Calculated properties

[PBEsol] FePdMnNi (C2/m) (remark: doubtful): theoretical band-gap energy = 0.00 eV